DFT results

compound	symmetry	system	functional	remark	result
rhombohedral Mn₂Ag₄GaSn	R-3m	-	WC	-	magnetic moment 1.04 μB/atom
HfS₂	-	two-dimensional (2D) nanosheet, both in-plane lattice constants changed by -1.5%	r2SCAN	without LO-TO splitting	highest-frequency Γ mode without LO–TO splitting 339 cm-1